Calculated properties

Q: What does r2SCAN molecular dynamics give for the recoil ejection of AlCl from the surface of initially bare Al(100), then modified (added Cl: 12.6 per nm²) (kick along the outward normal to the group fragment of 1 Al and 1 Cl as a whole with ligands that it shared with its neighbours, which has 4 Al-Al and 1 Cl-Al bonds to the surface and whose Al lies 3.74 Å below the highest atom, 1.27 nm² cell at 0 K, one trajectory after a recoil of 5.922 eV)?
A: The greatest force pulling the fragment of 1 Al and 1 Cl back is 2.43 eV/Å, the rise of the fragment of 1 Al and 1 Cl at the greatest force is 0.65 Å, the angle of its flight from the normal (as the fragment of 1 Al and 1 Cl comes clear) is 27 degrees, the kinetic energy of its lateral motion (as the fragment of 1 Al and 1 Cl comes clear) is 0.08 eV, the kinetic energy of its rotation and vibration (as the fragment of 1 Al and 1 Cl comes clear) is 0.04 eV and the kinetic energy of the slab (as the fragment of 1 Al and 1 Cl comes clear) is 1.00 eV.